Computed values

When Pd$_3$Pt (Cmmm) is calculated with r2SCAN, the ω$_p$ is 6.70 eV, the root mean square (RMS) electron velocity on the Fermi surface is 4.18 ×10⁵ m/s, the ρ·λ is 5.70 ×10⁻¹⁶ Ω m², the ω$_p$,min is 6.47 eV, the Drude plasma energy (maximum over directions) is 7.08 eV and the ρλ product along the best axis is 5.17 ×10⁻¹⁶ Ω m².

When Ti2Co3Ge2 (R3m) is calculated with r2SCAN, the ω$_p$ is 1.70 eV, the root mean square (RMS) electron velocity on the Fermi surface is 1.64 ×10⁵ m/s, the ρ·λ is 29.8 ×10⁻¹⁶ Ω m², the ω$_p$,min is 1.68 eV, the Drude plasma energy (maximum over directions) is 1.71 eV and the ρλ product along the best axis is 29.4 ×10⁻¹⁶ Ω m².

We ran r2SCAN on La$_5$AuZn$_2$ (I4/mcm) and found that its ω$_p$ is 1.49 eV, its root mean square (RMS) electron velocity on the Fermi surface is 1.49 ×10⁵ m/s, its ρ·λ is 36.7 ×10⁻¹⁶ Ω m², its ω$_p$,min is 1.35 eV, its Drude plasma energy (maximum over directions) is 1.56 eV and its ρλ product along the best axis is 33.7 ×10⁻¹⁶ Ω m².

When Ni3Cu (R-3m) is calculated with r2SCAN, the ω$_p$ is 6.77 eV, the root mean square (RMS) electron velocity on the Fermi surface is 4.32 ×10⁵ m/s, the ρ·λ is 6.11 ×10⁻¹⁶ Ω m², the ω$_p$,min is 6.26 eV, the Drude plasma energy (maximum over directions) is 7.01 eV and the ρλ product along the best axis is 5.60 ×10⁻¹⁶ Ω m².

We ran r2SCAN on Ca$_4$MgAu (C2/c) and found that its ω$_p$ is 3.24 eV, its root mean square (RMS) electron velocity on the Fermi surface is 4.09 ×10⁵ m/s, its ρ·λ is 20.4 ×10⁻¹⁶ Ω m², its ω$_p$,min is 2.99 eV, its Drude plasma energy (maximum over directions) is 3.55 eV and its ρλ product along the best axis is 17.4 ×10⁻¹⁶ Ω m².

When La$_6$IrPt$_2$Br$_3$ (C2/m) is calculated with r²SCAN+rVV10, the ω$_p$ is 2.46 eV, the root mean square (RMS) electron velocity on the Fermi surface is 3.12 ×10⁵ m/s, the ρ·λ is 27.0 ×10⁻¹⁶ Ω m², the ω$_p$,min is 1.13 eV, the Drude plasma energy (maximum over directions) is 3.21 eV and the ρλ product along the best axis is 15.5 ×10⁻¹⁶ Ω m².

We ran r2SCAN on La$_3$Co (Cmcm) and found that its ω$_p$ is 2.73 eV, its root mean square (RMS) electron velocity on the Fermi surface is 2.70 ×10⁵ m/s, its ρ·λ is 19.0 ×10⁻¹⁶ Ω m², its ω$_p$,min is 2.39 eV, its Drude plasma energy (maximum over directions) is 3.14 eV and its ρλ product along the best axis is 15.1 ×10⁻¹⁶ Ω m².

We ran r2SCAN on UTeS (Pnma) and found that its ω$_p$ is 0.62 eV, its root mean square (RMS) electron velocity on the Fermi surface is 1.86 ×10⁵ m/s, its ρ·λ is 330 ×10⁻¹⁶ Ω m², its ω$_p$,min is 0.51 eV, its Drude plasma energy (maximum over directions) is 0.75 eV and its ρλ product along the best axis is 247 ×10⁻¹⁶ Ω m².